Compound  Symmetry  Case  Functional  Remark  Result
CaTiO₃ in the perovskite structure with 1 Zn and 2 La substituting for Ti and Ca, respectively, per 8 f.u.  -  lowest arrangement found, stress-free, space group P1  r2SCAN+rVV10  not checked against measurements  average Ca bond length 2.481 Å; d_min of Ca bonds 2.310 Å; CN_eff(Ca) 7.5; maximum displacement of calcium atoms from their ideal sites 0.32 Å; average La bond length 2.532 Å; d_min of La bonds 2.317 Å
product complex of the gas-phase abstraction Rh(EtCp)(CO)2 + O → Rh(cyclo[C(CHCH3)CHCHCHCH])(CO)2 + OH  -  triplet  PBE0-D3(BJ)//ωB97X-D3(BJ)  not checked against measurements  enthalpy relative to the separated reactants at 298 K -134.5 kJ mol⁻¹
4 layers of GaSe stacked AbbA BccB CbbC BaaB (anion sites in capitals)  -  sites lettered from the bottom, anions in capitals  rev-vdW-DF2  not checked against measurements; sensitive to the choice of valence shells  interlayer binding energy Eb per interface 15.59 meV/Å²
rhombohedral lanthanum aluminum oxide  R3̄c, no. 167  lanthanum vacancy defect, net spin 5 μB at charge +2 and 4 μB at charge +1  HSE  such energies were too low in their lab check  vertical emission energy for radiative capture of an electron by the defect in charge state +2 4.28 eV; vertical photoionisation energy for hole release from charge state +2 1.18 eV
the gas-phase ligand exchange TaH(CH3)3Cl + BH3 → TaH2(CH3)3 + BH2Cl  -  -  ωB97M-V//ωB97X-D3(BJ)  not checked against measurements  H(products) − H(reactants) at 298 K 78.0 kJ mol⁻¹; Gibbs free energy change for the reaction at 100 °C and 1 bar 66.6 kJ mol⁻¹; Gibbs free energy change for the reaction at 200 °C and 1 bar 63.8 kJ mol⁻¹; Gibbs free energy change for the reaction at 300 °C and 1 bar 61.0 kJ mol⁻¹; Gibbs free energy change for the reaction at 400 °C and 1 bar 58.2 kJ mol⁻¹
the gas-phase protolysis Nb(CH3O)F4 + CH3OH → Nb(CH3O)2F3 + HF  -  -  PW6B95-D3(BJ)//ωB97X-D3(BJ)  the same calculation in ωB97M-V missed its lab check on activation energies; the saddle lies below the separated products  298 K activation enthalpy for the singlet channel measured from the separated-reactant asymptote -0.4 kJ mol⁻¹
NiAl (nickel monoaluminide)  Pm3̄m, no. 221  random substitution of aluminum by zinc, 25.0 per 100 lattice sites, or 50% of the Al sites  GGA-PBEsol  -  typical Al–Al NN distance 2.86 Å; typical separation of Al from its nearest Zn neighbour 2.84 Å; typical separation of Al from its nearest Ni neighbour 2.45 Å; typical Zn–Zn NN distance 2.83 Å; typical separation of Zn from its nearest Ni neighbour 2.47 Å; typical Ni–Ni NN distance 2.82 Å
InGaZnO₄ (indium gallium zinc oxide)  P2/m, no. 10  complex of antisite gallium on the zinc sublattice and an indium vacancy defect, with its cations ordered, on the In site with 6 O neighbours at a mean 2.19 Å, net spin 1 μB at charge -1 and 0 μB at charge -2  r²SCAN  such barriers missed their lab check, and real ones can be far lower  classical thermal barrier for electron capture from the 1D configuration-coordinate model, starting charge state -1 0.17 eV